According to PBEsol, Si substituting for C in Hf4GaGeC2 (P-6m2) (1 in 8) has a mean density of states in a window of roughly ±0.4 eV centred on EF of 0.339 states/eV per atom.
According to PBEsol, Mg₃Rh₃Bi (R-3m, #166) has a mean density of states in a window of roughly ±0.4 eV centred on EF of 0.428 states/eV per atom.
At the r²SCAN level, a neutral N interstitial in HfRu2FeC (P4/mmm) (30-atom cell) shows a mean density of states in a window of roughly ±0.4 eV centred on EF of 0.465 states/eV per atom.
According to LDA, a neutral C-on-Ga antisite (next to 6 Ga and 6 Mo) in VMo3Ga2C2 (P3m1) (32-atom cell) has a mean density of states in a window of roughly ±0.4 eV centred on EF of 0.580 states/eV per atom.
According to LDA, substitutional Bi on the Sn site (next to 6 S) in ZrSnS₂Te₂ (P3m1, #156) (1 in 8) has a mean density of states in a window of roughly ±0.4 eV centred on EF of 0.385 states/eV per atom.
According to HISS, Mg₄Ag₄Zn₇Ga (C2/m, #12) (close pair) has a mean density of states in a window of roughly ±0.4 eV centred on EF of 0.238 states/eV per atom.
At the r²SCAN level, Re₃Fe₃Ga₂ (Pmmm, #47) shows a mean density of states in a window of roughly ±0.4 eV centred on EF of 0.651 states/eV per atom, a spin polarization ratio near the Fermi energy of -7.32 % and a maximum site-projected spin moment of 2.875 μ_B.
At the rVV10 level, substitutional Bi on the Sn site in SnTe₂ (tin ditelluride) (P6₃mc, #186) (1 in 8) shows a mean density of states in a window of roughly ±0.4 eV centred on EF of 0.692 states/eV per atom.
According to r²SCAN, substitutional P on the O site in Li₈IrO₆ (R-3, #148) (16.7% P) has a mean density of states in a window of roughly ±0.4 eV centred on EF of 0.081 states/eV per atom, a spin polarization ratio near the Fermi energy of -6.39 %, a total magnetic moment per cell of 2 μ_B and a maximum site-projected spin moment of 0.529 μ_B.
At the r²SCAN+rVV10 level, Bi substituting for Hg in Ag2HgSnSe2Te2 (Fmm2) (1 in 4) shows a mean density of states in a window of roughly ±0.4 eV centred on EF of 0.141 states/eV per atom.
According to PBEsol, a neutral Ni-on-In antisite (next to 6 In, 2 Ni and 6 Rh) in Rh5NiIn6 (P2/m) (24-atom cell) has a mean density of states in a window of roughly ±0.4 eV centred on EF of 0.529 states/eV per atom.
At the r²SCAN+SOC level, a neutral Al-on-Ru antisite (site 2 of 3) in Ta₂Ru₅Al₃ (P-1, #2) (30-atom cell) shows a mean density of states in a window of roughly ±0.4 eV centred on EF of 0.311 states/eV per atom.
At the PBEsol level, substitutional Al on the B site in Ca₃Pd₉B₂Ge (P-3m1, #164) (1 in 4) shows a mean density of states in a window of roughly ±0.4 eV centred on EF of 0.323 states/eV per atom.
According to HSE06, Hf₂Zn (I4/mmm, #139) has a mean density of states in a window of roughly ±0.4 eV centred on EF of 0.501 states/eV per atom.
At the r²SCAN level, a neutral Ta interstitial in Ba3Sc2TaO9 (P-3m1) (30-atom cell) shows a mean density of states in a window of roughly ±0.4 eV centred on EF of 0.097 states/eV per atom.
According to PBEsol, Rb2PdF5 (P4/mmm) has a mean density of states in a window of roughly ±0.4 eV centred on EF of 0.080 states/eV per atom.
At the optB86b-vdW level, TaV₂Ir₃Rh₃Co₃ (P-1, #2) shows a mean density of states in a window of roughly ±0.4 eV centred on EF of 0.775 states/eV per atom.
According to HSE06, substitutional Ta on the As site in Ag₃AsO₄ (silver(I) arsenate) (P-43n, #218) (1 in 4) has a mean density of states in a window of roughly ±0.4 eV centred on EF of 0.001 states/eV per atom.
According to r²SCAN+SOC, substitutional Nb on the Ta site in Zr₂TaWC₄ (P2/m, #10) (1 in 4) has a mean density of states in a window of roughly ±0.4 eV centred on EF of 0.294 states/eV per atom.
At the HSE06 level, a neutral missing Ba atom (site 2 of 2) in Ba₃CaSn₂O₉ (P-3m1, #164) (30-atom cell) shows a mean density of states in a window of roughly ±0.4 eV centred on EF of 0.669 states/eV per atom.
According to N12, Bi substituting for Sb (3-fold site) in BaSb3 (C2/m) (1 in 24) has a mean density of states in a window of roughly ±0.4 eV centred on EF of 0.244 states/eV per atom.
According to PBEsol, NiPd₇Cu₄Sn₄ (P-43m, #215) has a mean density of states in a window of roughly ±0.4 eV centred on EF of 0.435 states/eV per atom.
According to r²SCAN, substitutional Ge on the Ga site in La₃Ga₄Cl (I4/mcm, #140) (1 in 16) has a mean density of states in a window of roughly ±0.4 eV centred on EF of 0.355 states/eV per atom.
According to r²SCAN, Ru3PtAl4 (R-3m) has a mean density of states in a window of roughly ±0.4 eV centred on EF of 0.369 states/eV per atom.